Formula & Symmetry & System & Theory & Remark & Result \\
\hline
Er-Zn-Al compound ErZnAl & P6$_3$/mmc & - & r2SCAN & - & K$_0$ 79 GPa \\
Lu$_3$S$_2$Se & P$\bar{3}$m1 & - & r2SCAN & - & electrical resistivity of a square nanowire 8 nm wide at 300 K (r2SCAN) 64.2 μΩ-cm \\
DyFe2B2 & I4/mmm & - & r2SCAN & 4f moments left out; the magnetic order is undecided & magnetic moment 0.60 Bohr magnetons per atom \\
Nd$_2$O$_2$Te & I4/mmm & - & HSE06 & - & E$_{form}$ -3.06 eV per atom \\
lithium yttrium aluminum oxide LiY$_2$AlO & P4/mmm & (100) face & r2SCAN & - & γ$_{surf}$ 1.21 J m⁻² \\
GeMgRb$_2$Te$_4$ & I$\bar{4}$2m & - & r2SCAN & - & V/N 35.9 Å^3/atom \\
zinc aluminum telluride Zn$_3$Al$_2$Te$_6$ & R3 & - & HSEsol & - & E$_{form}$ -0.56 eV per atom \\
lithium neodymium sulfide LiNd$_2$S$_3$ & Immm & - & r²SCAN, for the best-conducting or the mean polarisation & - & lowest plasmon energy (best-conducting or mean polarization) 1.83 eV \\